Within binary-encounter-Bethe (BEB) theory on Hartree-Fock orbitals with an ωB97M-V threshold, gaseous CFBr3 (name: tribromofluoromethane) (remark: this method missed its lab check) is found to have a peak total electron-impact ionization cross section of 13.4 Å².
the gas-phase ion-pair formation e⁻ + YCl2(NMe2) → YCl2⁻ + NMe2⁺ (rearranged) + e⁻ was studied in B2GP-PLYP-D3(BJ)//ωB97X-D3(BJ) (remark: not checked against measurements), where its thermochemical threshold energy at 0 K equals 8.00 eV.
One impact of a neutral 25 eV Kr atom on clean Mo(110) (0° off normal, aimed 0.1 Å from the uppermost Mo, initial line of flight 0.10 Å from top Mo and 1.47 Å from Mo at depth 2.1 Å, T_sub = 0 K, depth w.r.t. the uppermost host atom (+ below, − above)) was studied in r²SCAN molecular dynamics (remark: one trajectory, not a mean), where its kinetic energy of the slab (at 79.9 fs) equals 13.24 eV, its kinetic energy of the slab (at 119.8 fs) equals 6.88 eV, its kinetic energy of the slab (at 155 fs) equals 4.46 eV, its kinetic energy of the slab (at 191 fs) equals 6.49 eV, its kinetic energy of the slab (at 231.3 fs) equals 11.16 eV and its kinetic energy of the slab (at 690 fs) equals 4.28 eV.
A C dopant on a Sb site in tetragonal Al2SbAs (P-4m2, tetragonal) (ordered structure, atoms exchanged with the bulk elements) was studied in HSE (remark: not checked against measurements), where its formation energy with Fermi level in mid gap equals 1.50 eV, its most stable charge with Fermi level in mid gap equals -1 e and its formation energy with Fermi level at valence band top (charge -1) equals 2.17 eV.
The etch step (*N)2SiF2 + HF(g) → (*N)SiF3 + *NH (HF breaking the Si-N back bond; once the site has reacted with 1 HF) on amorphous Si3N4 functionalized with NH2 (4.3/nm²) and NH (4.3/nm²) (reacting Si: initial d(Si-F) = 1.59, 1.60 Å, d(Si-N) = 1.72, 1.73 Å, 1.72 Å bond broken, 1.16 nm² supercell) was studied in r²SCAN+rVV10 (remark: one patch of a glass that a learned potential made; one site of one small amorphous model; the surface is metastable, as it has a lower form), where its Si-F distance at the transition state (a bond that the reaction forms) equals 2.09 Å, its N-H distance at the transition state (a bond that the reaction forms) equals 1.20 Å, its F-H distance at the transition state (a bond that the reaction breaks) equals 1.23 Å, its Si-N distance at the transition state (a bond that the reaction breaks) equals 1.83 Å and its lower bound on the transition state's imaginary frequency equals 650 cm-1.
Within HSE, O-site N with added H close to the a-HfO2/a-In2O3 interface (d_int = 5.5 Å (in a-In2O3, from interface #1)) (remark: one site in one model; includes a wider rearrangement of the stack; an unsure charge correction; the passivant doesn't stay bonded at the defect; not checked against measurements) is found to have a binding energy (positive if bound) relative to a free H atom (charge +4 before and after) of 2.22 eV, a binding energy (positive if bound) relative to a free H atom (Fermi level at the VBM of amorphous In2O3) of 5.99 eV, a binding energy (positive if bound) relative to a free H atom (Fermi level at mid-gap of amorphous In2O3) of 4.97 eV and a binding energy (positive if bound) relative to a free H atom (Fermi level at the CBM of amorphous In2O3) of 3.95 eV.
Adsorbed atomic F on the (111) surface of Ir (Fm-3m) (unreconstructed, with the B step (close-packed, with a triangular microfacet), on the vicinal (332) surface with terraces 12.5 Å wide, one F per 8.1 Å of step, with F at the step, bonded to 1 Ir of the step's edge) was studied in GGA-PBEsol (remark: not checked against measurements), where its energy relative to its best terrace site equals -0.56 eV.
An O atom (neighbours Zn at 1.95 Å (which has 4 O), In at 2.12 Å (4 O), In at 2.15 Å (4 O), Zn at 2.26 Å (4 O); 2.56 Å from the defect) at an O vacancy (charge 0; the missing O was bonded to 1 In, 1 Ga and 2 Zn; nearest metals Ga at 1.6 Å, Zn at 1.7 Å, In at 2.1 Å, Zn at 2.6 Å and Ga at 3.3 Å) in non-crystalline In–Ga–Zn oxide with [In]:[Ga]:[Zn] = 1:1:4 (broadening = 1 eV, energy calibrated to expt. ZnO peak) was studied in r²SCAN with a full core hole (remark: not checked against measurements; a learned potential made the glass), where its peak cross-section of the O K-edge absorption (1st of 3 peaks) equals 0.92 Mb, its peak cross-section of the O K-edge absorption (2nd of 3 peaks) equals 1.03 Mb and its peak cross-section of the O K-edge absorption (3rd of 3 peaks) equals 0.54 Mb.